{"formula": "α-cristobalite SiO2(101) with 4.9 single Si-OH groups per nm²", "case": "reaction O-Cu(acac)* + H2O → O-Cu(OH)* + Hacac (co-reactant's ligand exchange; following O-H* + Cu(acac)2 → O-Cu(acac)* + Hacac; the grafted Cu is bonded to one O of the surface), 1.63 nm² simulation cell", "xc": "HSE06-D3(BJ)//r²SCAN+rVV10", "remark": "not checked against measurements", "adsorption energy before reaction (negative if bound) [eV]": -0.89, "energy of reaction between isolated reactants and isolated products [eV]": 1.00, "product-complex energy relative to the separated reactants (products adsorbed, not yet desorbed) [eV]": 0.23, "ΔE_des of the gaseous product [eV]": 0.77}